DFT results

Compound, System, Theory, Remark, Result
bare Ru(0001), "reaction [C4H9S]* + Ta(NtBu)(NMe2)3 → NMe2* + [C4H9S]Ta(NtBu)(NMe2)2 (Ta(NtBu)(NMe2)3 = (tert-butylimido)tris(dimethylamido)tantalum) at a full inhibitor layer of butanethiol (bound by BuSH → C4H9S* + ½ H2; 5.7 per nm²), 1.57 nm² cell, gas at 10 Pa", transition-state theory on rev-vdW-DF2//r²SCAN+rVV10, "not checked against measurements; a surface atom is drawn up, over an unknown barrier; from a constrained structure, not a true saddle; the final products' energy is unknown; with estimated vibrations", "log10(net TOF / s⁻¹) at 150 °C, without competing reactions -108.7; log10(net TOF / s⁻¹) at 250 °C, without competing reactions -89.2; log10(net TOF / s⁻¹) at 350 °C, without competing reactions -75.9"
clean (111) surface of copper, "reaction Ru(tmm)(CO)3 → Ru(tmm)(CO)2* + CO* (Ru(tmm)(CO)3 = tricarbonyl(trimethylenemethane)ruthenium) at a full inhibitor layer of methanesulfonic acid (bound by MeSO3H → CH3SO3* + ½ H2; 5.4 per nm²), less one molecule per cell,, 1.48 nm² cell, gas at 10 Pa", transition-state theory on rev-vdW-DF2//r²SCAN+rVV10, "not checked against measurements; from a constrained structure, not a true saddle; the inhibitors move aside, over an unknown barrier; the product can fall back, so it assumes a further step that takes 1 s; the reference layer relaxed to a lower form; with estimated vibrations", "log10(net TOF / s⁻¹) at 150 °C, without competing reactions -23.0"
a-InGaZnO₄ with a surface OH coverage of 6.9 per nm², "reaction O-H* + MoF6 → O-MoF5* + HF (with that O pulled off the surface in the product's settled form), 1.16 nm² cell, gas at 10 Pa", transition-state theory on optB88-vdW//r²SCAN+rVV10, "r2SCAN+rVV10 missed its lab check on sticking probabilities; a lower, reacted state exists; includes a rearrangement of the surface; one patch of a glass that a learned potential made; other bonds change too; the slab has a lower form; with estimated vibrations", "log10(net TOF / s⁻¹) at 150 °C, without competing reactions 1.9; log10(net TOF / s⁻¹) at 250 °C, without competing reactions 3.9; log10(net TOF / s⁻¹) at 350 °C, without competing reactions 4.2; log10(net TOF / s⁻¹) at 450 °C, without competing reactions 4.1"
"amorphous Si₃N₄, surface groups: 4.3 NH₂/nm² + 4.3 NH/nm²", "reaction [C6H5O]* + Ru(EtCp)2 → EtCp* + [C6H5O]Ru(EtCp) (Ru(EtCp)2 = bis(ethylcyclopentadienyl)ruthenium) at a full inhibitor layer of phenol (bound by phenol → C6H5O* + H*; 1.7 per nm²), 1.16 nm² cell, gas at 10 Pa", transition-state theory on optB88-vdW//r²SCAN+rVV10, "not checked against measurements; from a constrained structure, not a true saddle; its edge-sharing tetrahedra may be unusually reactive; one patch of a glass that a learned potential made; the final products' energy is unknown; the slab has a lower form; with estimated vibrations", "log10(net TOF / s⁻¹) at 150 °C, without competing reactions -51.5; log10(net TOF / s⁻¹) at 250 °C, without competing reactions -41.5; log10(net TOF / s⁻¹) at 350 °C, without competing reactions -35.1"
bare Pt(111), "reaction Hf(NMe2)4 → Hf(NMe2)3* + NMe2* (Hf(NMe2)4 = tetrakis(dimethylamido)hafnium) at a full inhibitor layer of pyridine (bound by pyridine → C5H4N* + ½ H2; 4.2 per nm²), less one molecule per cell,, 1.67 nm² cell, gas at 10 Pa", transition-state theory on rev-vdW-DF2//r²SCAN+rVV10, "not checked against measurements; from a constrained structure, not a true saddle; the product can fall back, so it assumes a further step that takes 1 s; with estimated vibrations", "log10(net TOF / s⁻¹) at 150 °C, without competing reactions -32.3; log10(net TOF / s⁻¹) at 250 °C, without competing reactions -29.6; log10(net TOF / s⁻¹) at 350 °C, without competing reactions -27.8"
clean (0001) surface of cobalt, "reaction Ru(cymene)(chd) → Ru(cymene)* + chd* (Ru(cymene)(chd) = (1,3-cyclohexadiene)(p-cymene)ruthenium), 1.47 nm² cell, gas at 10 Pa", transition-state theory on r²SCAN+rVV10, "this method missed its lab check on sticking probabilities; a lower, reacted state exists", "log10(net TOF / s⁻¹) at 150 °C, without competing reactions 1.6; log10(net TOF / s⁻¹) at 250 °C, without competing reactions 3.5; log10(net TOF / s⁻¹) at 350 °C, without competing reactions 3.0; log10(net TOF / s⁻¹) at 450 °C, without competing reactions 2.5"
a-SiO₂ with a surface OH coverage of 4.1 per nm², "reaction O-H* + HfCl4 → O-HfCl3* + HCl at a full inhibitor layer of (dimethylamino)dimethyl(3,3,3-trifluoropropyl)silane (bound by SiMe2(C2H4CF3)(NMe2) + H* → SiC5H10F3* + C2H7N; 2.1 per nm²), less one molecule per cell,, 1.45 nm² cell, gas at 10 Pa", transition-state theory on optB88-vdW//r²SCAN+rVV10, not checked against measurements; one patch of a glass that a learned potential made; the slab has a lower form; with estimated vibrations, "log10(net TOF / s⁻¹) at 150 °C, without competing reactions 4.1; log10(net TOF / s⁻¹) at 250 °C, without competing reactions 3.7; log10(net TOF / s⁻¹) at 350 °C, without competing reactions 3.1"
bare W(110), "reaction [C4H9S]* + SiH2(NEt2)2 → NEt2* + [C4H9S]SiH2(NEt2) (SiH2(NEt2)2 = bis(diethylamino)silane) at a full inhibitor layer of butanethiol (bound by BuSH → C4H9S* + ½ H2; 6.1 per nm²), less one molecule per cell,, 1.48 nm² cell, gas at 10 Pa", transition-state theory on r²SCAN+rVV10, "not checked against measurements; from a constrained structure, not a true saddle; the final products' energy is unknown; the reference layer relaxed to a lower form; with estimated vibrations", "log10(net TOF / s⁻¹) at 150 °C, without competing reactions -49.1; log10(net TOF / s⁻¹) at 250 °C, without competing reactions -40.4; log10(net TOF / s⁻¹) at 350 °C, without competing reactions -34.4"
a-TiO₂ with a surface OH coverage of 4.1 per nm², "reaction O-H* + Ru(EtCp)(NC4H4) → O-Ru(EtCp)* + pyrrole (Ru(EtCp)(NC4H4) = (ethylcyclopentadienyl)(pyrrolyl)ruthenium), 1.46 nm² cell, gas at 10 Pa", transition-state theory on HSE06-D3(BJ)//r²SCAN+rVV10, r2SCAN+rVV10 missed its lab check on sticking probabilities; one patch of a glass that a learned potential made, "log10(net TOF / s⁻¹) at 150 °C, without competing reactions 0.0"
clean (110) surface of tantalum, "reaction RuO4 → Ru* + O* + O* + O* + O* (in which further bonds part too), 1.23 nm² cell, gas at 10 Pa", transition-state theory on r²SCAN+rVV10, "this method missed its lab check on sticking probabilities; a higher saddle may lie on the way; a lower, reacted state exists; a structure isn't fully relaxed; other bonds change too", "log10(net TOF / s⁻¹) at 150 °C, without competing reactions 4.3; log10(net TOF / s⁻¹) at 250 °C, without competing reactions 4.3; log10(net TOF / s⁻¹) at 350 °C, without competing reactions 4.2; log10(net TOF / s⁻¹) at 450 °C, without competing reactions 4.2"
a-HfO₂ with a surface OH coverage of 6.7 per nm², "reaction O-[C4H12NSi]* + MoCl5 → O-MoCl4* + [C4H12NSi]Cl at a full inhibitor layer of bis(dimethylamino)dimethylsilane (bound by SiMe2(NMe2)2 + H* → SiC4H12N* + C2H7N; 1.7 per nm²), less one molecule per cell,, 1.19 nm² cell, gas at 10 Pa", transition-state theory on optB88-vdW//r²SCAN+rVV10, not checked against measurements; its electronic state is in doubt; one patch of a glass that a learned potential made; with estimated vibrations, "log10(net TOF / s⁻¹) at 250 °C, without competing reactions -0.8; log10(net TOF / s⁻¹) at 400 °C, without competing reactions -1.1; log10(net TOF / s⁻¹) at 550 °C, without competing reactions -1.2"
disordered RuO₂ on Ru(0001) with an OH density of 3.8 nm⁻² (ruthenium native-oxide model), "reaction [C6H5N]H* + Ru(EtCp)2 → [C6H5N]Ru(EtCp)* + EtCpH (Ru(EtCp)2 = bis(ethylcyclopentadienyl)ruthenium) at a full inhibitor layer of aniline (bound by aniline + OH* → C6H6N* + H2O; 3.8 per nm²), less one molecule per cell,, 1.57 nm² cell, gas at 10 Pa", transition-state theory on r²SCAN+rVV10, not checked against measurements; its electronic state is in doubt; one patch of a glass that a learned potential made; with estimated vibrations, "log10(net TOF / s⁻¹) at 150 °C, without competing reactions -24.2; log10(net TOF / s⁻¹) at 250 °C, without competing reactions -19.5; log10(net TOF / s⁻¹) at 350 °C, without competing reactions -16.5"
bare TiN(100), "reaction [C8H17S]* + Ru(tmm)(CO)3 → [C8H17S]Ru(tmm)(CO)2* + CO (Ru(tmm)(CO)3 = tricarbonyl(trimethylenemethane)ruthenium) at a full inhibitor layer of 1-octanethiol (bound by OctSH → C8H17S* + ½ H2; 5.6 per nm²), 1.78 nm² cell, gas at 10 Pa", transition-state theory on optB88-vdW//r²SCAN+rVV10, "not checked against measurements; a structure isn't fully relaxed; from a constrained structure, not a true saddle; the final products' energy is unknown; with estimated vibrations", "log10(net TOF / s⁻¹) at 150 °C, without competing reactions -139.7; log10(net TOF / s⁻¹) at 250 °C, without competing reactions -113.5; log10(net TOF / s⁻¹) at 350 °C, without competing reactions -95.6"
"Cu2O(100) with 5.6 bridging OH per nm² (a model of copper's native oxide), carrying the product of O-H* + Mo(NtBu)2(NMe2)2 → O-Mo(NtBu)2(NMe2)* + HNMe2", "reaction Mo(NtBu)2(NMe2)* + H2 → MoH(NtBu)2* + HNMe2, 1.43 nm² cell, gas at 10 Pa", transition-state theory on optB88-vdW//r²SCAN+rVV10, "not checked against measurements; a higher saddle may lie on the way; an approximate top, which may be no true saddle", "log10(net TOF / s⁻¹) at 150 °C, without competing reactions -8.1; log10(net TOF / s⁻¹) at 250 °C, without competing reactions -6.1; log10(net TOF / s⁻¹) at 350 °C, without competing reactions -4.7; log10(net TOF / s⁻¹) at 450 °C, without competing reactions -3.8"
amorphous MoO₃ with 4.1 OH per nm² (a model of molybdenum's native oxide) on which MoO₂Br₂ has reacted with a surface O-H* to give O-MoO₂Br* and HBr, "reaction MoO2Br* + H2 → MoHO2* + HBr, 1.46 nm² cell, gas at 10 Pa", transition-state theory on rev-vdW-DF2//r²SCAN+rVV10, not checked against measurements; one patch of a glass that a learned potential made; the precursor's own reaction is doubtful, "log10(net TOF / s⁻¹) at 150 °C, without competing reactions -12.4; log10(net TOF / s⁻¹) at 250 °C, without competing reactions -9.6; log10(net TOF / s⁻¹) at 350 °C, without competing reactions -7.6; log10(net TOF / s⁻¹) at 450 °C, without competing reactions -6.3"
clean (110) surface of molybdenum, "reaction MoF6 → MoF4* + F* + F* at a full inhibitor layer of butylphosphonic acid (bound by BuPO3H2 → PC4H10O3* + ½ H2; 5.9 per nm²), less one molecule per cell,, 1.54 nm² cell, gas at 10 Pa", transition-state theory on rev-vdW-DF2//r²SCAN+rVV10, "not checked against measurements; each molecule is taken to wait as the bound ion; from a constrained structure, not a true saddle; its electronic state is in doubt; other bonds change too; the adsorbed precursor is ionized, so this holds only at about one per cell; the final products' energy is unknown; the reference layer relaxed to a lower form; the top may be a constrained point on the way into the layer; with estimated vibrations", "log10(net TOF / s⁻¹) at 250 °C, without competing reactions -18.9; log10(net TOF / s⁻¹) at 400 °C, without competing reactions -11.9; log10(net TOF / s⁻¹) at 550 °C, without competing reactions -8.8"